Calculated properties

At the rev-vdW-DF2//r2SCAN+rVV10 level, the reaction Al* + 3 F* + NH3(g) → Al vacancy + AlF3(NH3)(g) at a top Al atom (originally bonded to 5 F) on α-AlF3(01-12), five-coordinated site (1.92 nm² cell) (remark: not checked against measurements) shows a ΔE_rxn per atom removed (overall reaction) of 3.06 eV.

At the HSE06-D3(BJ)//r2SCAN+rVV10 level, the reaction La* + 3 F* + NH3(g) → La vacancy + LaF3(NH3)(g) at a top La atom (originally bonded to 9 F) on (0001)-oriented LaF3 surface (1.33 nm² cell) (remark: not checked against measurements) shows a ΔE_rxn per atom removed (overall reaction) of 4.92 eV.